Compound  Symmetry  Case  Theory  Remark  Result  measured
hexagonal Fe7Co  P-6m2  -  MEAM (force field)  -  Hill shear modulus 51.73 GPa; VRH-averaged elastic modulus E 141.7 GPa; elastic tensor component C11 246.6 GPa; elastic tensor component C12 159.0 GPa; elastic tensor component C13 129.3 GPa; elastic tensor component C33 302.4 GPa  -
hexagonal Cu4InBi  P-6m2  at 8 GPa  r2SCAN meta-GGA  -  volumetric strain -7.567 %  -
HfO2  Pca21  -  AM05  doubtful: it includes the strain energy of another functional's geometry  heat of formation -3.45 eV/atom  HfO2 (phase not stated): formation enthalpy -271 kcal/mol (298 K)
orthorhombic TaNbS5  Pmm2  -  HSE06@PBE  -  calculated energy gap 1.88 eV  -
rock-salt lanthanum monotelluride  Fm-3m  -  r2SCAN meta-GGA  -  average DOS within approximately ±0.2 eV of the Fermi level 0.671 states/eV per atom; average Fermi velocity 6.729 10⁵ m/s  -
GeSiO4  C2  -1.5% uniaxial strain along [001]  DFT-LDA  doubtful  hole effective mass (harmonic mean over directions) 4.297 mₑ  -
monoclinic NbPt3S6Se2  P2/m  -3% biaxial strain in the (100) plane  optB88-vdW  -  volume 19.8 Å3/atom  -
TiPBr  P3m1  -1% biaxial strain in the (0001) plane  PBE+D3(BJ)  -  energy difference ΔE with respect to the unstrained lattice 2.020 meV per atom; average in-plane stress (tensile positive) -1.389 GPa  -